| Compound | Case | Theory | Remark | Result |
|---|---|---|---|---|
| pair of neutral B and Tl atoms in vacuum | lowest potential curve found, separated-atom asymptote set to zero | scalar-relativistic PBE0 | not checked against measurements | V(r = 0.2 Å) 6431.9 eV; V(r = 0.25 Å) 3988.7 eV; V(r = 0.3 Å) 2629.7 eV; V(r = 0.35 Å) 1789.4 eV; V(r = 0.4 Å) 1254.7 eV; V(r = 0.45 Å) 907.5 eV |
| Mo(110)-(2×1)-O (θ = 1/2, 3-fold hollow sites) | F atom (bonded to 2 Mo of the surface; one of 2 alike) of reacted SF6 (split into F3S (on O) and 3 × F (on Mo)), surface coverage 0.89 nm⁻² | r²SCAN ΔSCF on r²SCAN+rVV10 geometries | its lab check passed, but had no case like this; other products may be lower | BE(F 1s) relative to the Fermi edge with single-line experimental calibration 683.97 eV |